Task: estimate the HISS result for Bi incorporated on the Si sublattice (BiSi) in beta-silicon nitride (spin state with total moment 0 μB for defect charge -1 and 1 μB for defect charge -2) (remark: it has rearranged away from the named sites; such barriers missed their lab check, and real ones can be far lower).
Answer: classical electron trapping barrier from configuration-coordinate potential energy curves, defect charge -1 before capture 0.00 eV and Eb (Marcus), electron capture, q = -1 0.00 eV

Q: What does PBE0-D3(BJ)//ωB97X-D3(BJ) give for the gas-phase dissociative electron attachment e⁻ + GeH(SiH3) → Ge(SiH3) + H⁻ (remark: not checked against measurements)?
A: The thermochemical onset at 0 K is 2.20 eV.

Q: What does transition-state theory on rev-vdW-DF2//r2SCAN+rVV10 (no better than guessing on published processes) give for the initial uptake of WF6 with no inhibitor on pristine Mo(110) compared to a-SiO2 with a surface OH density of 4.1 per nm² (p_precursor = 10 Pa) (remark: this method missed its lab check on sticking probabilities; first steps on ideal surfaces, not a film's selectivity; one patch of a glass that a learned potential made; the limits are for a further step that takes 1 s or no time; the slab has a lower form; this approach missed its lab check on selectivity; uptake on Mo(110) may be too high)?
A: The lower estimate of log10 of the relative uptake rate, Mo(110) vs. SiO2, at T = 550 °C is 4.7 and the upper bound for the uptake rate on Mo(110) relative to that on SiO2, as log10, at 550 °C is 6.4.

Q: What does rev-vdW-DF2 give for MoO2I2 on C-precovered Mo(110) (8.9 C/nm²) (supercell area of 1.12 nm²) (remark: the surface itself rearranges; the layer rearranges into a higher form than its reference, and a lower one may exist; it may split as it lands; the layer has a lower arrangement that the search missed; may include a further rebuilding of the surface)?
A: The shortest molybdenum-molybdenum bond from adsorbate to surface is 2.46 Å, the shortest interfacial I–Mo bond, adsorbate I to surface Mo is 2.77 Å, the shortest interfacial O–Mo bond, adsorbate O to surface Mo is 1.90 Å, the r_max(Mo–I), adsorbate-internal bonds is 3.05 Å and the r_max(Mo–O), adsorbate-internal bonds is 1.99 Å.

Q: What does RPBE//rev-vdW-DF2 give for the dissociation of adsorbed 1,3-cyclohexadiene into adsorbed cyclo[CH2CHCHCHCHCH] and adsorbed H on Ir(111) (chd: 1,3-cyclohexadiene)?
A: The activation barrier relative to the adsorbed reactant is 0.56 eV and the saddle-point energy with respect to the gaseous reactant is -0.25 eV.

Task: estimate the r²SCAN result for an O atom (bonded to 2 In and 2 Zn; 2.59 Å from the defect) at an O vacancy holding one H (charge +1; as H on metal; the missing O was bonded to 2 In and 2 Zn; nearest metals Zn at 1.8 Å, In at 2.1 Å, In at 2.3 Å, Zn at 2.5 Å and In at 3.1 Å) in amorphous multicomponent oxide with In, Ga and Zn cations in a mole ratio of 1:1:2 (remark: not checked against measurements; a learned potential made the glass; without the cell's charged background, about 0.2 eV higher per unit of positive charge; with the core hole its sign may differ).
Answer: initial-state ΔBE(O 1s) vs. the O mean in the defect-free film 0.58 eV and O 1s binding energy shift in the initial-state approximation, relative to the same atom without the defect 0.09 eV

Q: What does r²SCAN give for an In atom (bonded to 6 O at 2.07 to 2.48 Å) in amorphous multicomponent oxide with In, Ga and Zn cations in a mole ratio of 2:3:1 (defect-free, melt-quenched sample 2) (remark: such values missed their lab check, which had only other elements; a learned potential made the glass; the sign means little, as η is near 1)?
A: The ¹¹⁵In nuclear quadrupole coupling constant (C_Q) is 225 MHz and the η (EFG) is 0.98.

Task: estimate the transition-state theory on r2SCAN+rVV10 result for the reaction GeCl2(g) + H* → GeHCl2* (insertion in a surface bond) at a surface Ge atom on Ge(110) surface covered with adsorbed hydrogen (1.36 nm² supercell) (remark: not checked against measurements).
Answer: log10(rate/s⁻¹) per free site from the gas at 1 Torr, 300 °C -4.0, log10(rate/s⁻¹) per free site from the gas at 1 Torr, 400 °C -3.2, log10(rate/s⁻¹) per free site from the gas at 1 Torr, 500 °C -2.6, log10(k/s⁻¹) from the adsorbed state at 300 °C 2.3, log10(k/s⁻¹) from the adsorbed state at 400 °C 3.8 and log10(k/s⁻¹) from the adsorbed state at 500 °C 4.9

Task: estimate the optB88-vdW//rev-vdW-DF2 result for the reaction cyclo[CCHCHCHCH]* → cyclo[CCCHCHCH]* + H* on Si-terminated ZrSi2(021) (axes c < a < b) (remark: the same calculation in rev-vdW-DF2 missed its lab check).
Answer: activation barrier relative to the adsorbed reactant 0.92 eV

Task: estimate the r²SCAN result for an O atom (neighbours Ga at 1.82 Å (which has 4 O), In at 2.02 Å (4 O), Zn at 2.02 Å (5 O); 2.89 Å from the defect) at interstitial H (charge -1; as H on metal; nearest metals Zn at 1.6 Å, In at 1.8 Å, In at 3.4 Å, In at 3.4 Å and Zn at 3.4 Å) in amorphous phase of InGaZnO4 (3 K/ps quench) (remark: not checked against measurements; a learned potential made the glass; usually not the lowest form at this charge; includes a lasting rearrangement of the glass; without the cell's charged background, about 0.2 eV higher per unit of positive charge; with the core hole its sign may differ).
Answer: initial-state ΔBE(O 1s) vs. the O mean in the defect-free film -0.61 eV and O 1s binding energy shift in the initial-state approximation, relative to the same atom without the defect -0.63 eV

Task: estimate the r²SCAN result for Sb on S's site in zinc-blende CdS (F-43m) (remark: this charge state isn't settled).
Answer: shortest Sb–Cd bond length, q = +1 2.76 Å and Sb displacement from the ideal lattice site, charge state +1 0.02 Å

Task: estimate the r2SCAN + Boltzmann transport with a constant relaxation time result for tetragonal La2Rh2Cd (P4/mbm) (DFT-r2SCAN optimised crystal structure) (remark: this method missed its lab check on Hall coefficients for a constant mean free path).
Answer: ordinary Hall effect (OHE) coefficient in a weak a-axis magnetic field at 295 K (negative for electrons) -4.82 ×10⁻¹⁰ m³/C, normal Hall coefficient at 295 K in a weak magnetic field parallel to c (negative for n-type conduction) -11.4 ×10⁻¹⁰ m³/C and orientation-averaged normal Hall coefficient at 295 K (low field, negative for n-type conduction) -7.03 ×10⁻¹⁰ m³/C

Q: What does r2SCAN+rVV10 give for one Al atom on free-standing monolayer 1H-MoS2 with two neighbouring empty S columns (at the transition state for passing through)?
A: The structural deformation energy of the sheet is 3.06 eV.

Q: What does HISS give for a Si DB backed by three Si atoms near the Si(001)/HfO2 interface (d = 0.6 Å into Si, interface 1: upper Si(001)/HfO2) (remark: one site in one model; the same calculation in HSE06 failed its lab check)?
A: The 0/-1 trap level above the silicon valence band edge is 1.19 eV.

Q: What does ωB97M-V without VV10//ωB97X-D3(BJ) give for gaseous BeF (name: beryllium monofluoride)?
A: The permanent electric dipole moment is 1.35 D.

Q: What does r2SCAN+rVV10 give for a top La atom (originally bonded to 9 F) carrying 1 py (py = pyridine) on LaF3(0001) (1.33 nm² cell)?
A: The Bader atomic charge of La is 2.38 e, the total Bader charge of the ligands is 0.07 e, the outward movement of the La atom is 0.09 Å, the minimum La-surface bond length is 2.41 Å and the number of remaining La–surface bonds is 9.